rhombohedral TlBi(SeO$_4$)$_2$ (R-3, #148) was studied in r²SCAN shifted to the HSE06 gap, where its refractive index at 589 nm (E ⊥ c) equals 1.96 and its c-axis refractive index at 589 nm equals 1.98.